Calculated properties

| formula | space group | functional | result |
|---|---|---|---|
| columbite-type zinc metavanadate | - | DFT-r2SCAN | m*_pol (electron) 11 m0 |
| BaSrTa2O7 | Immm | DFT-r2SCAN | m*_pol (electron) 1.3 m0 |
| Ca2MgMoO6 | C2/m | DFT-r2SCAN | m*_pol (electron) 4.6 m0; hole effective mass including the polaron correction 8.7 m0 |
| delta-ZnAu2(CN)4 | C2/c | DFT-r2SCAN | m*_pol (electron) 2.0 m0 |
| hexagonal lanthana | P-3m1 | DFT-r2SCAN | m*_pol (electron) 3.5 m0 |
| wolframite-type scandium niobate | - | DFT-r2SCAN | m*_pol (electron) 5.1 m0 |
| TaNbO2N2 | C2/m | DFT-r2SCAN | m*_pol (electron) 1.9 m0 |
| ScV3O9 | C2/c | DFT-r2SCAN | m*_pol (electron) 4.5 m0 |
| β-tantalum oxynitride | P2_1/c | DFT-r2SCAN | m*_pol (electron) 1.2 m0; hole effective mass including the polaron correction 2.4 m0 |
| orthorhombic scandium molybdate | - | DFT-r2SCAN | m*_pol (electron) 5.4 m0 |
| ZrFeIrAl | F-43m | DFT-r2SCAN | m*_pol (electron) 0.53 m0 |
| La2MgO2Se2 | P-4m2 | DFT-r2SCAN | m*_pol (electron) 1.5 m0 |
| SrAgBiS3 | P2_1/m | r2SCAN+rVV10 and r2SCAN | m*_pol (electron) 0.61 m0 |
| 6H hexagonal perovskite Ba3SrTa2O9 | - | DFT-r2SCAN | m*_pol (electron) 6.9 m0 |
| Cs2CuNbSe4 | Fddd | r2SCAN+rVV10 and r2SCAN | m*_pol (electron) 7.8 m0 |
| Y3SbO3 | C2/m | DFT-r2SCAN | m*_pol (electron) 4.3 m0; hole effective mass including the polaron correction 0.54 m0 |
| PdSe2O5 | C2/c | r2SCAN+rVV10 and r2SCAN | m*_pol (electron) 5.0 m0 |
| Mg3MoO6 | R3 | DFT-r2SCAN | m*_pol (electron) 9.2 m0 |
| BaSr2TiO5 | Immm | DFT-r2SCAN | m*_pol (electron) 7.6 m0 |
| AuAsO4 | C2/c | DFT-r2SCAN | m*_pol (electron) 6.7 m0; hole effective mass including the polaron correction 4.6 m0 |
| Ca2NbO3N | Cmc2_1 | DFT-r2SCAN | m*_pol (electron) 1.6 m0 |
| CaNb2O4 | Pbcm | DFT-r2SCAN | m*_pol (electron) 1.4 m0 |
| Al(IO3)3 (aluminum iodate) | P6_3 | DFT-r2SCAN | m*_pol (electron) 1.3 m0 |
| Sr4Ta2O9 | P63/m | DFT-r2SCAN | m*_pol (electron) 3.5 m0 |
| SrAlSiH | P3m1 | DFT-r2SCAN | m*_pol (electron) 0.38 m0; hole effective mass including the polaron correction 0.77 m0 |
| Mg7Al22O40 | Cm | DFT-r2SCAN | m*_pol (electron) 1.0 m0 |
| ecandrewsite (zinc metatitanate) | - | DFT-r2SCAN | m*_pol (electron) 12 m0; hole effective mass including the polaron correction 3.2 m0 |
| La5O2NS4 | C2/m | DFT-r2SCAN | m*_pol (electron) 2.8 m0 |
| SrS3 | P-421m | DFT-r2SCAN | m*_pol (electron) 1.3 m0; hole effective mass including the polaron correction 7.9 m0 |
| Sn3WO6 | C2/c | r2SCAN+rVV10 and r2SCAN | m*_pol (electron) 2.8 m0 |
| BaTeS3 | Pnma | r2SCAN+rVV10 and r2SCAN | m*_pol (electron) 2.0 m0; hole effective mass including the polaron correction 2.3 m0 |
| KBiW2O8 (potassium bismuth tungstate) | C2/c | DFT-r2SCAN | m*_pol (electron) 5.3 m0 |